CuCdCl4·4H2O (space group P-1) by r²SCAN+rVV10 -> elastic constant (C24) 1.4 GPa, elastic constant (C25) -2.4 GPa, elastic constant (C26) -2.2 GPa, elastic constant (C34) -0.6 GPa, elastic constant (C35) -9.8 GPa, elastic constant (C36) 1.7 GPa
GaY3Zn2 (space group P4/mmm) by r2SCAN meta-GGA -> elastic constant (C11) 102 GPa, elastic constant (C12) 46.5 GPa, elastic constant (C13) 51.7 GPa, elastic constant (C33) 102 GPa, elastic constant (C44) 55.9 GPa, elastic constant (C66) 52.6 GPa
PdZn8 (space group I4/mmm) by r2SCAN meta-GGA -> elastic constant (C11) 168 GPa, elastic constant (C12) 69.6 GPa, elastic constant (C13) 97.3 GPa, elastic constant (C33) 145 GPa, elastic constant (C44) 47.9 GPa, elastic constant (C66) 29.1 GPa
Ca2NbO6Pd (space group P2_1/m) by r2SCAN meta-GGA -> elastic constant (C11) 234 GPa, elastic constant (C12) 94.0 GPa, elastic constant (C13) 129 GPa, elastic constant (C22) 299 GPa, elastic constant (C23) 101 GPa, elastic constant (C33) 255 GPa
ordered Sr0.2Ca0.8S (space group C2/m) by r2SCAN meta-GGA -> elastic constant (C46) -7.9 GPa
Ba2Cu2F12Fe (space group P-1) by r²SCAN+U -> elastic constant (C44) 35.4 GPa, elastic constant (C55) 35.9 GPa, elastic constant (C66) 29.7 GPa, elastic constant (C14) -4.4 GPa, elastic constant (C15) 2.8 GPa, elastic constant (C16) 7.6 GPa
O12Y4Zr3 (space group P-1) by r2SCAN meta-GGA -> elastic constant (C45) 1.7 GPa, elastic constant (C46) 1.5 GPa, elastic constant (C56) 6.3 GPa
Ti3VZn4 (space group Pmmm) by r2SCAN meta-GGA -> elastic constant (C44) 75.1 GPa, elastic constant (C55) 113 GPa, elastic constant (C66) 111 GPa
CaPdCd (space group Pnma) by r2SCAN meta-GGA -> elastic constant (C44) 33.3 GPa, elastic constant (C55) 19.5 GPa, elastic constant (C66) 23.9 GPa
MgGaAlTe2Se2 (space group C2) by r²SCAN+rVV10 -> elastic constant (C44) 29.7 GPa, elastic constant (C55) 15.2 GPa, elastic constant (C66) 27.9 GPa, elastic constant (C15) -1.9 GPa, elastic constant (C25) -0.5 GPa, elastic constant (C35) 1.3 GPa
CuO12V5 (space group C2) by r²SCAN+U -> elastic constant (C11) 131 GPa, elastic constant (C12) 57.5 GPa, elastic constant (C13) 49.2 GPa, elastic constant (C22) 103 GPa, elastic constant (C23) 47.1 GPa, elastic constant (C33) 111 GPa
NiY5Zn4 (space group P4/mmm) by r2SCAN meta-GGA -> elastic constant (C11) 110 GPa, elastic constant (C12) 48.4 GPa, elastic constant (C13) 50.8 GPa, elastic constant (C33) 103 GPa, elastic constant (C44) 39.7 GPa, elastic constant (C66) 44.5 GPa
F6Ge2Sr (space group C2/c) by r2SCAN meta-GGA -> elastic constant (C11) 38.6 GPa, elastic constant (C12) 26.9 GPa, elastic constant (C13) 6.1 GPa, elastic constant (C22) 36.7 GPa, elastic constant (C23) 6.4 GPa, elastic constant (C33) 22.0 GPa
Ge3Se2Te (space group Cmc2_1) by r²SCAN+rVV10 (remark: elastically unstable) -> elastic constant (C11) 65.1 GPa, elastic constant (C12) 11.2 GPa, elastic constant (C13) 1.5 GPa, elastic constant (C22) 20.9 GPa, elastic constant (C23) -2.2 GPa, elastic constant (C33) 69.5 GPa
AsIn3Se3 (space group Cm) by r²SCAN+rVV10 -> elastic constant (C46) 4.5 GPa
Ba6N2Te3 (space group R-3c) by r²SCAN+rVV10 -> elastic constant (C11) 71.0 GPa, elastic constant (C12) 23.5 GPa, elastic constant (C13) 15.8 GPa, elastic constant (C33) 73.3 GPa, elastic constant (C44) 14.7 GPa, elastic constant (C14) 0.4 GPa
Hf2Al4C5 (space group R-3m) by r2SCAN meta-GGA -> elastic constant (C11) 406 GPa, elastic constant (C12) 126 GPa, elastic constant (C13) 79.1 GPa, elastic constant (C33) 406 GPa, elastic constant (C44) 136 GPa, elastic constant (C14) 9.2 GPa
TiSnGeO6 (space group P-31c) by r2SCAN meta-GGA -> elastic constant (C11) 400 GPa, elastic constant (C12) 164 GPa, elastic constant (C13) 151 GPa, elastic constant (C33) 306 GPa, elastic constant (C44) 126 GPa, elastic constant (C15) 10.4 GPa
AgPt2Sr5 (space group I4/mcm) by r2SCAN meta-GGA -> elastic constant (C11) 54.4 GPa, elastic constant (C12) 22.5 GPa, elastic constant (C13) 21.9 GPa, elastic constant (C33) 44.0 GPa, elastic constant (C44) 9.9 GPa, elastic constant (C66) 17.6 GPa
RhSe4V (space group Cm) by r²SCAN+rVV10 -> elastic constant (C11) 44.4 GPa, elastic constant (C12) 29.5 GPa, elastic constant (C13) 32.7 GPa, elastic constant (C22) 142 GPa, elastic constant (C23) 39.0 GPa, elastic constant (C33) 126 GPa
lanthanum yttrium sulfide (LaYS3) (space group P2_1/m) by r²SCAN+rVV10 -> elastic constant (C44) 42.1 GPa, elastic constant (C55) 30.1 GPa, elastic constant (C66) 31.5 GPa, elastic constant (C15) 2.0 GPa, elastic constant (C25) 4.5 GPa, elastic constant (C35) 2.4 GPa
Fe3(HPO4)4·4H2O (space group P2_1/c) by r²SCAN+U -> elastic constant (C11) 120 GPa, elastic constant (C12) 39.9 GPa, elastic constant (C13) 30.8 GPa, elastic constant (C22) 96.5 GPa, elastic constant (C23) 20.5 GPa, elastic constant (C33) 102 GPa
CeTa3O9 (space group C2/m) by r²SCAN+U -> elastic constant (C46) -9.4 GPa
LaNiZn (space group C2/m) by r2SCAN meta-GGA -> elastic constant (C46) 6.8 GPa